DFT results

At the HSE06 level, Pt on Si's site in diamond cubic Si (Fd-3m) shows a total magnetic moment in charge state +2 of 0 μB and a total magnetic moment in charge state +1 of 1 μB.

According to HSE06, Ga<sub>Zn</sub> in ZnGaInO<sub>4</sub> (P2/m) (an ordered alloy) has a total magnetic moment in charge state +1 of 0 μB.

According to HSE06, Si on Zr's site next to a vacancy of Zr in monoclinic ZrO2 (P21/c) (remark: Si_Zr–v_Zr(-4) may not be converged) has a total magnetic moment in charge state -4 of 0 μB.

According to HSE06, the (Fe<sub>Ga</sub> + S<sub>O</sub>) complex in beta-Ga<sub>2</sub>O<sub>3</sub> has a total magnetic moment in charge state +2 of 5 μB, a total magnetic moment in charge state 0 of 5 μB and a total magnetic moment in charge state -1 of 4 μB.

According to HSE06, the (Si<sub>C</sub> + V<sub>C</sub>) complex in 4H-SiC (P6<sub>3</sub>mc) (remark: Si_C–v_C can rearrange into a lower defect) has a total magnetic moment in charge state +2 of 0 μB, a total magnetic moment in charge state +1 of 1 μB, a total magnetic moment in charge state 0 of 0 μB and a total magnetic moment in charge state -1 of 1 μB.

At the HSE06 level, the (O<sub>N</sub> + V<sub>N</sub>) complex in beta-Si<sub>3</sub>N<sub>4</sub> shows a total magnetic moment in charge state +2 of 0 μB, a total magnetic moment in charge state 0 of 0 μB and a total magnetic moment in charge state -1 of 1 μB.

At the HSE06 level, Li on Zn's site next to Na on Zn's site in wurtzite ZnO (P63mc) shows a total magnetic moment in charge state -1 of 1 μB and a total magnetic moment in charge state -2 of 0 μB.

At the HSE06 level, Al on Si's site next to S on O's site in alpha-quartz SiO2 (P3221) (remark: Al_Si–S_O(+3) may not be converged) shows a total magnetic moment in charge state +3 of 0 μB.

According to HSE06, Si<sub>Al</sub> in sapphire (Al<sub>2</sub>O<sub>3</sub>) (remark: some electrons of Si_Al(-3) may be the host's own) has a total magnetic moment in charge state -3 of 0 μB.

At the HSE06 level, the (Ca<sub>Hf</sub> + Ta<sub>Hf</sub>) complex in monoclinic HfO<sub>2</sub> shows a total magnetic moment in charge state -1 of 0 μB, a total magnetic moment in charge state -2 of 1 μB and a total magnetic moment in charge state -3 of 2 μB.

According to HSE06, the (O<sub>N</sub> + V<sub>Al</sub>) complex in AlN has a total magnetic moment in charge state -1 of 1 μB and a total magnetic moment in charge state -2 of 0 μB.

According to HSE06, F<sub>O</sub> in rutile GeO<sub>2</sub> (P4<sub>2</sub>/mnm) has a total magnetic moment in charge state +1 of 0 μB.

According to HSE06, the (Ca<sub>Y</sub> + Ge<sub>Y</sub>) complex in cubic Y<sub>2</sub>O<sub>3</sub> (remark: some electrons of Ca_Y–Ge_Y(-4) may be the host's own) has a total magnetic moment in charge state -4 of 0 μB.

At the HSE06 level, the (Mg<sub>Sc</sub> + V<sub>Sc</sub>) complex in cubic Sc<sub>2</sub>O<sub>3</sub> (Ia-3) (remark: Mg_Sc–v_Sc(+1) can rearrange into a lower defect; the host may rearrange around Mg_Sc–v_Sc(+1); another spin is within 0.1 eV) shows a total magnetic moment in charge state +1 of 1 μB.

At the HSE06 level, the (Al<sub>Sn</sub> + Al<sub>Sn</sub>) complex in rutile SnO<sub>2</sub> (P4<sub>2</sub>/mnm) shows a total magnetic moment in charge state +1 of 3 μB, a total magnetic moment in charge state 0 of 2 μB, a total magnetic moment in charge state -1 of 1 μB and a total magnetic moment in charge state -2 of 0 μB.

At the HSE06 level, the (Sc<sub>Hf</sub> + Si<sub>Hf</sub>) complex in ordered Hf<sub>0.5</sub>Zr<sub>0.5</sub>O<sub>2</sub> (Pc) (an ordered alloy) (remark: the host may rearrange around Sc_Hf–Si_Hf(+1)) shows a total magnetic moment in charge state +1 of 2 μB.